MgLaPd2Zn in I-4m2, (100) surface, 8.0 Å film by HSE (remark: doubtful: it includes the strain energy of another functional's geometry) → surface energy 1.06 J/m²
scandium orthoaluminate perovskite (100) surface in Pnma, t_film = 7.8 Å by GGA-PBEsol → surface energy 1.76 J/m²
tetragonal ytterbium iron germanide YbFe2Ge2 (100) surface in I4/mmm, t_film = 3.9 Å by PBEsol+SOC → surface energy 1.62 J/m²
MnCoGe in Pnma, (010) surface, 3.7 Å film by r²SCAN → surface energy 1.64 J/m²
hexagonal intermetallic Zr2Ga (11-20) surface in P6_3/mmc, t_film = 9.6 Å by GGA-PBEsol → surface energy 1.78 J/m²
SrMgAg2Zn2 in P-3m1, (11-20) surface, 6.8 Å film by GGA-PBEsol → surface energy 0.92 J/m²
tetragonal tantalum cobalt silicide Ta4CoSi (101) surface in P4/mcc, t_film = 5.8 Å by r²SCAN → surface energy 2.92 J/m²
InAlSb2 in P-4m2, (100) surface, 6.7 Å film by PET-OMAD-S (machine-learned potential) → surface energy 0.52 J/m²
rhombohedral MgPb3S2Se2 (10-10) surface in R-3m, t_film = 3.6 Å by GGA-PBEsol → surface energy 0.48 J/m²
monoclinic Ga3Al2N2Sb3 (010) surface in Cm, t_film = 3.8 Å by LDA → surface energy 0.24 J/m²
CrRu5 in Cm, (010) surface, 6.7 Å film by GGA-PBEsol (remark: doubtful) → surface energy 3.63 J/m²
monoclinic Sc3Sb2Te (010) surface in C2/m, t_film = 12.3 Å by GGA-PBEsol → surface energy 1.26 J/m²
hexagonal intermetallic AgIn3 (11-20) surface in P-6m2, t_film = 6.5 Å by r²SCAN (remark: doubtful: the cells may differ in a second way, such as a distortion that only some of them made, so their differences needn't come from the stated change) → surface energy 0.36 J/m²
orthorhombic magnesium vanadium oxide MgVO3 (010) surface in Cmcm, t_film = 20.3 Å by PET-OMat-S+D3(BJ) (machine-learned potential) → surface energy 0.98 J/m²
monoclinic scandium indium gallium nitride Sc2In3GaN6 (100) surface in C2/m, t_film = 9.6 Å by r²SCAN+SOC (remark: doubtful: it includes the strain energy of another functional's geometry) → surface energy 1.95 J/m²
tetragonal yttrium scandium zirconium antimonide YSc2ZrSb2 (100) surface in I4mm, t_film = 6.2 Å by SCAN+rVV10 (remark: doubtful: it includes the strain energy of another functional's geometry) → surface energy 1.34 J/m²
cubic BaF2 in Fm-3m, (110) surface, 4.3 Å film by LDA (VWN) (remark: doubtful: it includes the strain energy of another functional's geometry) → surface energy 0.48 J/m² [experiment: BaF2 (Fm-3m): surface energy 0.28 J/m² (experimental)]
monoclinic Zr8CN2 (010) surface in C2/m, t_film = 3.8 Å by PET-OMAD-S (machine-learned potential) → surface energy 1.76 J/m²
monoclinic intermetallic Sr2Ag (001) surface in C2/m, t_film = 15.0 Å by HSE (remark: doubtful: it includes the strain energy of another functional's geometry) → surface energy 0.44 J/m²
CaYPt2 in P4/mmm, (110) surface, 4.9 Å film by vdW-DF-C09 (remark: doubtful: it includes the strain energy of another functional's geometry) → surface energy 1.29 J/m²
monoclinic intermetallic AuZn5 (001) surface in P2_1/m, t_film = 11.3 Å by HSEsol (remark: doubtful: it includes the strain energy of another functional's geometry) → surface energy 1.04 J/m²
orthorhombic cadmium mercury sulfide CdHgS2 (010) surface in Pmc2_1, t_film = 21.5 Å by r²SCAN → surface energy 0.23 J/m²
SrMgAuAg in R3m, (11-20) surface, 9.4 Å film by GGA-PBEsol → surface energy 0.81 J/m²
tetragonal magnesium silver titanium sulfide MgAg2TiS4 (100) surface in I-4, t_film = 14.1 Å by BEEF-vdW (remark: doubtful: it includes the strain energy of another functional's geometry) → surface energy 0.50 J/m²
SrZn2Sn2 in P21/m, (100) surface, 18.7 Å film by MS0 (remark: doubtful: it includes the strain energy of another functional's geometry) → surface energy 0.65 J/m²
monoclinic intermetallic ZrTi2Nb6 (110) surface in C2/m, t_film = 8.3 Å by r²SCAN+SOC → surface energy 2.26 J/m²
tetragonal La3GeN (100) surface in P4/mbm, t_film = 3.5 Å by GGA-PBEsol → surface energy 0.96 J/m²
orthorhombic Cd5SSe4 (100) surface in Immm, t_film = 5.9 Å by LDA (remark: doubtful: it includes the strain energy of another functional's geometry) → surface energy 0.82 J/m²
hexagonal Sc2PBi (11-20) surface in P6_3/mmc, t_film = 7.6 Å by r²SCAN → surface energy 1.11 J/m²
α-cuprous aluminum tetrabromide (101) surface, t_film = 10.0 Å by GAM (remark: doubtful: it includes the strain energy of another functional's geometry) → surface energy 0.07 J/m²
rhombohedral PbSnSSe (11-20) surface in R3m, t_film = 4.2 Å by MS1 (remark: doubtful: it includes the strain energy of another functional's geometry) → surface energy 0.14 J/m²
triclinic intermetallic Pt7Ni4 (100) surface in P-1, t_film = 13.6 Å by BEEF-vdW (remark: doubtful: it includes the strain energy of another functional's geometry) → surface energy 1.80 J/m²